Simulation summary

AsOF [#9] | DD-RSH-CAM | theoretical minimum direct energy gap 7.783 eV
RbUO3Cl [P21/m], +3% uniaxial strain along [100], other dimensions held | PET-OMat-S (machine-learned potential) | energy relative to the unstrained structure 2.733 meV/atom | σ_uniaxial (tensile > 0) 1.278 GPa
rhenium titanium selenide (ReTiSe₄) [#65] | r2SCAN+rVV10 | density of electronic states g(E) within roughly 0.2 eV on either side of the Fermi level 0.793 states/eV per atom
Fe2NiZnC [P4/mmm], spins parallel | AM05 | density of electronic states g(E) within roughly 0.4 eV on either side of the Fermi level 0.843 states/eV per atom | DOS spin polarization near E_F -40.85 % | maximum atom-resolved spin moment 1.256 Bohr magnetons